First-principles data

TaZrS3Te (P3m1), on the lattice of TaMoS3Te by rVV10 (remark: without LO-TO splitting) -> highest zone-center phonon frequency 379 cm⁻¹
CdBe2S3 (I-4m2) by HSE03 -> calculated band gap 3.60 eV
La2TiNbGe2 (P-4m2) by hybrid DFT (HSE06) -> lowest optical phonon at the zone centre (negative if imaginary) 81.91 cm⁻¹
Sr2CdBi2 (Cmc2_1) by SevenNet-l3i5+D3(BJ) (machine-learned potential) (remark: doubtful: it relaxed to a cell whose proportions differ from the given one's by over 8%) -> formation energy -0.72 eV per atom